Simulation summary

At the RPBE on r2SCAN geometries level, lanthanum diffusion via vacancies in ZrSi2 (Cmcm, No. 63) (on Si's site, paired with a Si vacancy, axes c < a < b) (remark: not checked against measurements) shows a solute-vacancy binding energy (positive if they attract) of 2.47 eV.
At the PBE0-D3(BJ)/SMD//B3LYP-D4 level, the acidic hydrolysis of SiH3-OH at the Si-O bond by H3O⁺ in aqueous solution (associative pathway, 3 additional explicit waters, etchant concentration 1 mol/L) (remark: this method missed its lab check; in ωB97M-V/SMD it lies below a neighboring minimum, so is no barrier from that side; probably too high, as the hydronium must stay beside the bond) shows a Gibbs energy of the first transition state relative to the separated reactants (Si-O forms and H transfer, 25 °C) of 36.5 kJ/mol and a Gibbs energy of the second transition state relative to the separated reactants (Si-O breaks and H transfer, 25 °C) of 42.5 kJ/mol.
At the RPBE level, a single Mo adatom at a type-A step edge (square microfacet) of Zn(0001) (remark: the same calculation in r2SCAN+rVV10 missed its lab check on barriers; the adatom is metastable, as it's lower once it enters or rearranges the surface; the adatom is partly embedded, or the surface buckles under it; probably depends on the cell's size; functionals disagree on its spin) shows a hopping barrier along the step's foot of 0.871 eV.
At the HISS level, an oxygen-vacancy complex (O_C–Va_C) in diamond (C) (net spin moment: 3 μB for charge -1, 2 μB for charge -2) (remark: the spin is unsure; a lower electronic state was found; such barriers missed their lab check, and real ones can be far lower) shows a classical capture barrier from the configuration-coordinate curves (electron capture at charge -1) of 0.08 eV and a Marcus capture barrier (electron capture at charge -1) of 0.07 eV.
According to RPBE on r2SCAN+rVV10 geometries, a single In atom on unsupported pristine trigonal-prismatic (1H) monolayer MoS2 at 2% equibiaxial tensile strain (remark: not checked against measurements) has a barrier to pass through the sheet from where it lands of 5.94 eV.
At the rev-vdW-DF2 level, a 5-atom Ti cluster on monolayer MoTe2 (lowest form found, unreacted with the surface) (remark: the same calculation in r2SCAN+rVV10 missed its lab check) shows a binding energy per atom against isolated adatoms (positive if bound) of 1.47 eV, an energy per atom relative to the bulk metal of 1.90 eV, a binding energy per atom against free atoms (positive if bound) of 3.49 eV and an energy to split into adsorbed clusters of 3 and 2 atoms of 2.66 eV.
According to HSE06 hybrid DFT, carbon incorporated on the oxygen sublattice next to interstitial copper (C_O–Cu_i) in alpha-quartz SiO2 (total spin moment of 1 μB in the -2 charge state and 0 μB in the -3 charge state, with a metastable structure in the -3 charge state) (remark: one charge is never the lowest (negative U); an unsure charge correction; such values missed their lab check) has an emission width at 0 K (hole capture at charge -3) of 0.58 eV.
At the DLPNO-CCSD(T)/CBS//B3LYP-D4 plus ωB97M-V/SMD solvation level, Ge-H bond cleavage in GeH2(SiH3)-H, a SiGe cluster model, by aqueous acid hydrolysis with H3O⁺ (microsolvated by 3 additional H2O, c(etchant) = 1 mol/L, direct path without an adduct) (remark: this method missed its lab check) shows a Gibbs energy of the reactant complex relative to the separated reactants (25 °C) of 36.0 kJ/mol, a Gibbs energy of the transition state relative to the separated reactants (Ge-O forms, Ge-H breaks and 2 H transfers, 25 °C) of 157.5 kJ/mol and a Gibbs energy of the product complex relative to the separated reactants (25 °C) of 32.7 kJ/mol.
According to DFT (PBEsol), Co (P6_3/mmc, No. 194) (under (10-10)[0001] shear, all other stress components relaxed) has a shortest Co-Co distance (among the unstrained crystal's neighbours, at the highest stress) of 2.36 Å and a longest Co-Co distance (among the unstrained crystal's neighbours, at the highest stress) of 2.62 Å.
According to r2SCAN meta-GGA, a Ga atom (bonded to 4 O; 3.69 Å from the defect) at interstitial H (charge -1; as H on metal; nearest metals Zn at 1.6 Å, Zn at 1.8 Å, Ga at 2.8 Å, Zn at 2.9 Å and Zn at 2.9 Å) in amorphous Ga-Zn-O with Ga:Zn = 1:1 (remark: not checked against measurements; a learned potential made the glass; usually not the lowest form at this charge; without the cell's charged background, about 0.2 eV higher per unit of positive charge; with the core hole its sign may differ) has an initial-state Ga 1s binding-energy shift (relative to its element's mean in the defect-free film) of -0.58 eV and an initial-state Ga 1s binding-energy shift (relative to the same atom without the defect) of -0.29 eV.
At the rev-vdW-DF2 level, the band of the C-C stretch of CH bonded to two C and Hf (the lower in wavenumber of 2 such; 2 modes per cell) at the reacting site after the step O-H* + HfCp2Cl2 → O-Hf(C5H5)2Cl* + HCl on HfO2(-111) (monoclinic, hydroxylated, terminal OH 2.3/nm², bridging OH 2.3/nm²) (simulation cell of 1.3 nm²) (remark: the product may have lower forms) shows a mean length of the stretching bonds of 1.421 Å.
According to r2SCAN with semicore states, an O atom (bonded to 3 Ga at 1.83 to 2.00 Å) in amorphous In-Ga oxide (In:Ga = 1:1) (defect-free, quenched sample 5) (remark: such values missed their lab check; a learned potential made the glass) has a quadrupole coupling C_Q of ¹⁷O of 5.24 MHz.
At the binary-encounter-Bethe (BEB) theory on G0W0 levels//ωB97X-D3(BJ) level, gaseous TaClBr3 (name: tribromochlorotantalum) (remark: not checked against measurements) shows a total electron-impact ionization cross section at 50 eV of 20.4 Å², a total electron-impact ionization cross section at 70 eV of 20.8 Å², a total electron-impact ionization cross section at 100 eV of 19.5 Å², a total electron-impact ionization cross section at 200 eV of 14.7 Å², a total electron-impact ionization cross section at 500 eV of 8.29 Å² and a total electron-impact ionization cross section at 1000 eV of 4.94 Å².
At the PBEsol on rescaled r2SCAN geometries level, a free-standing 1.93 nm thick (111) film of TaC (Fm-3m) (15 atomic layers, both faces Ta-terminated) shows a density of states at the Fermi level of 0.391 states/(eV atom).
According to r2SCAN meta-GGA, interstitial B at the coincidence interface of Al3Sc(111) with Si-terminated 3C-SiC(111) (most stable solute position, Γ = 1/1.16 atoms/nm², 4:13 interface supercell, twisted by 13.9°, SiC lattice strained 4.1% and 4.1%) (remark: an idealized interface, with no sites tried inside the SiC) has a shortest B-Si distance from the solute of 2.00 Å, a shortest B-Al distance from the solute of 2.04 Å, a shortest B-Sc distance from the solute of 2.72 Å, a Bader charge of the B solute of -2.81 e and a Voronoi volume of the B solute of 12.5 Å³.
According to r2SCAN+rVV10, a surface Cu atom (bonded to 8 Cu, and to O of the adsorbate; 0.1 Å above the adsorbate-free surface's top heavy atom) beside intact adsorbed N2O on Cu(100) (clean surface) (adsorbate coverage of 0.99 per nm²) (remark: at best metastable, as a reacted form is lower) has a shortest bond length Cu-Cu of 2.40 Å, a longest bond length Cu-Cu of 2.82 Å and a bond length Cu-O (to the adsorbate) of 1.93 Å.